We ran PBEsol on a neutral vacancy on the P sublattice in rhombohedral Cs<sub>3</sub>Ag<sub>3</sub>P<sub>2</sub> (R-3m, rhombohedral) (32-site supercell) and found that its calculated widest gap near the Fermi level is 1.125 eV and its calculated gap between filled and empty levels is 0.000 eV.
We ran DD-RSH-CAM on a neutral C self-interstitial in tetragonal Si<sub>7</sub>C (I-42m, tetragonal) (32-site supercell) and found that its calculated widest gap near the Fermi level is 0.655 eV and its calculated gap between filled and empty levels is 0.655 eV.